Simulation summary

Q: What does r²SCAN+rVV10 give for the (120) surface of BeI2 in Ibam?
A: The surface energy is 0.1 J/m2.

Q: What does r2SCAN give for the (111) surface of half-Heusler NbIrGe in F-43m (remark: may be polar)?
A: The surface energy is 2.1 J/m2.

Q: What does r2SCAN give for the (11-22) surface of LuAlTeO6 in P312?
A: The surface energy is 1.5 J/m2.

Q: What does r2SCAN give for the (-131) surface of Li3CaSbO5 in P-1?
A: The surface energy is 0.9 J/m2.

Q: What does r2SCAN give for the (101) surface of LiY2Mg2AlB12 in Pnma?
A: The surface energy is 2.1 J/m2.

Task: estimate the r2SCAN result for the (0001) surface of K3Zn7InSn6Sb10 in R3c.
Answer: surface energy 0.4 J/m2

Task: estimate the r²SCAN+rVV10 result for the (111) surface of GeTe3 in P4/mmm (remark: perhaps lowered by a distortion).
Answer: surface energy 0.3 J/m2

Task: estimate the r2SCAN result for the (010) surface of Zn2I5Cl in C2.
Answer: surface energy 0.1 J/m2

Task: estimate the r²SCAN+rVV10 result for the (100) surface of Ag2HgBr4 in Cmmm.
Answer: surface energy 0.3 J/m2

Task: estimate the r2SCAN result for the (113) surface of Na4Ag2O in P4/nmm.
Answer: surface energy 0.3 J/m2

Q: What does r2SCAN give for the (10-10) surface of MgBe13Te14 in P3?
A: The surface energy is 0.4 J/m2.

Task: estimate the r2SCAN result for the (100) surface of CsTlZrTe2Se in P2_1/c.
Answer: surface energy 0.1 J/m2

Task: estimate the r²SCAN+rVV10 result for the (102) surface of K2NaTeSe2Cl in Amm2 (remark: may be polar).
Answer: surface energy 0.3 J/m2

Q: What does r2SCAN give for the (110) surface of Cu4Si5S8 in I-4m2 (remark: may be polar)?
A: The surface energy is 0.7 J/m2.

Task: estimate the r²SCAN+rVV10 result for the (100) surface of Ag2ZnSiTe4 in I-4 (remark: perhaps lowered by a distortion).
Answer: surface energy 0.5 J/m2

Task: estimate the r2SCAN result for the (10-3) surface of Mg4Ti5N9 in C2/m.
Answer: surface energy 1.2 J/m2

Q: What does r2SCAN give for the (010) surface of NaAu2Tl in Cmcm?
A: The surface energy is 0.2 J/m2.

Task: estimate the r2SCAN result for the (20-23) surface of WP in P6_3/mmc.
Answer: surface energy 1.7 J/m2

Task: estimate the r2SCAN result for the (100) surface of Cs2AlTi2BO8 in Pna21.
Answer: surface energy 0.7 J/m2

Q: What does r2SCAN give for the (103) surface of PbCrO4 in I4_1/a (no spin)?
A: The surface energy is 0.4 J/m2.

Q: What does r2SCAN give for the (101) surface of orthorhombic YF3?
A: The surface energy is 0.7 J/m2.

Task: estimate the r2SCAN result for the (0001) surface of Mg3InP3 in R3m (remark: may be polar).
Answer: surface energy 0.9 J/m2

Task: estimate the r²SCAN+rVV10 result for the (001) surface of CuAu-ordered GaAlAs2 in P-4m2.
Answer: surface energy 1.1 J/m2

Task: estimate the PBEsol result for the (130) surface of Cu3TeSe2 in Imm2.
Answer: surface energy 0.4 J/m2

Q: What does r2SCAN give for the (0001) surface of In3SnO6 in R3?
A: The surface energy is 0.2 J/m2.

Task: estimate the r2SCAN result for the (12-32) surface of Na4Tl4Al6Si6O24BrF in R3 (remark: perhaps lowered by a distortion).
Answer: surface energy 1.1 J/m2

Q: What does r2SCAN give for the (111) surface of BeSc2S4 in Fd-3m?
A: The surface energy is 0.8 J/m2.

Q: What does r2SCAN give for the (001) surface of LiGaGeO4 in P4_122?
A: The surface energy is 1.3 J/m2.

Q: What does r²SCAN+rVV10 give for the (01-1) surface of (BF3)(CF4)2(ClO2F) in P1?
A: The surface energy is 0.1 J/m2.

Q: What does r2SCAN give for the (111) surface of CaF2 in Fm-3m?
A: The surface energy is 0.5 J/m2.
When the (111) surface of CaF2 (Fm-3m) is measured, the surface energy is 0.45 J/m² (single crystal, (111) face, low temperature, cleavage).

Q: What does r²SCAN+rVV10 give for the (1-11) surface of Ga3OBr5 in P-1?
A: The surface energy is 0.1 J/m2.

Task: estimate the r2SCAN result for the (20-21) surface of CaZrO2 in P6_3/mmc (remark: may be polar).
Answer: surface energy 1.4 J/m2